With DFT-r2SCAN, we obtain for tetragonal BeCu2SiSe4 (#121) (remark: signs depend on the cell's orientation) an electronic EO coefficient r41^el of 0.07 pm/V and an electronic EO coefficient r63^el of 0.08 pm/V. With DFT-r2SCAN, we obtain for monoclinic AlCuSeS (#9) (remark: signs depend on the cell's orientation) an electronic EO coefficient r53^el of 0.38 pm/V, an electronic EO coefficient r51^el of -0.23 pm/V, an electronic EO coefficient r42^el of 0.23 pm/V, an electronic EO coefficient r62^el of 0.30 pm/V, an electronic EO coefficient r13^el of -0.23 pm/V and an electronic EO coefficient r23^el of 0.23 pm/V. With DFT-r2SCAN, we obtain for orthorhombic Al4CaSrO8 (#44) (remark: signs depend on the cell's orientation) an electronic EO coefficient r51^el of -0.21 pm/V, an electronic EO coefficient r42^el of -0.23 pm/V, an electronic EO coefficient r13^el of -0.21 pm/V, an electronic EO coefficient r33^el of 0.14 pm/V and an electronic EO coefficient r23^el of -0.23 pm/V. Calculations on tetragonal Be5Te3Se2 (#119) with DFT-r2SCAN (remark: signs depend on the cell's orientation) yield an electronic EO coefficient r51^el of 0.55 pm/V and an electronic EO coefficient r13^el of 0.54 pm/V. With r²SCAN and r²SCAN+rVV10, we obtain for orthorhombic AlInS3 (#36) (remark: signs depend on the cell's orientation) an electronic EO coefficient r33^el of -0.32 pm/V. With DFT-r2SCAN, we obtain for SiC (P63mc) (remark: signs depend on the cell's orientation) an electronic EO coefficient r51^el of 0.53 pm/V, an electronic EO coefficient r13^el of 0.55 pm/V and an electronic EO coefficient r33^el of -0.91 pm/V. Calculations on PbAl2O4 (Ama2) with DFT-r2SCAN (remark: signs depend on the cell's orientation) yield an electronic EO coefficient r51^el of -0.08 pm/V and an electronic EO coefficient r13^el of -0.08 pm/V. Calculations on monoclinic AlPO4 (#4) with DFT-r2SCAN (remark: signs depend on the cell's orientation) yield an electronic EO coefficient r43^el of 0.03 pm/V and an electronic EO coefficient r41^el of 0.08 pm/V.